DFT results

## Ru(cyclo[CCHCHCHCH]) adsorbed on Ru(0001) precovered with 3.9 N per nm², slab cell with a surface area of 1.02 nm²
RPBE//rev-vdW-DF2 results
remark: the same calculation in rev-vdW-DF2 missed its lab check on clean surfaces; the layer rearranges into a higher form than its reference, and a lower one may exist; the search may have missed a lower arrangement of the layer
formation energy with Ru(s), CH$_{4}$(g) and H$_{2}$(g) as reference states: 7.51 eV

## H atom adsorbed on Rh(111) at a F precoverage of 11.9 nm⁻², slab cell with a surface area of 1.01 nm²
RPBE//rev-vdW-DF2 results
remark: the same calculation in rev-vdW-DF2 missed its lab check on clean surfaces
energy of formation from H$_{2}$(g): 0.43 eV
shift in adsorption energy vs. the clean surface (positive if weaker): 0.81 eV

## SiH$_{3}$ on Mo(110) with 5.3 preadsorbed Cl atoms per nm², slab cell with a surface area of 1.12 nm²
rev-vdW-DF2 results
remark: this method missed its lab check on clean surfaces; the layer rearranges into a higher form than its reference, and a lower one may exist
energy of formation from SiH$_{4}$(g) and H$_{2}$(g): -1.59 eV
shift in adsorption energy vs. the clean surface (positive if weaker): 0.52 eV

## F_O in a-InGaZnO$_{4}$ (cooling rate 3 K/ps), mean over sites, E$_{F}$ = E$_{c}$, versus ½F$_{2}$ and ½O$_{2}$
DFT (r2SCAN) results
remark: a learned potential made the glass; not checked against measurements; some sites trap no further electrons; some of its traps are shallow in r2SCAN, and may ionise in a larger cell
E^f (q = -1): 0.84 eV